| formula | case | theory | remark | ε(+1/-1) − E$_{VBM}$, a-Si$_{3}$N$_{4}$ [eV] |
|---|---|---|---|---|
| N vacancy close to the interface between SiO$_{2}$ and the underlying Si$_{3}$N$_{4}$ | 5.0 Å from interface 2 in a-Si$_{3}$N$_{4}$, coordinated by 3 Si | TASK | one site in one model; the glass itself may hold the carrier; the same calculation in HSE06 missed its lab check | 0.94 |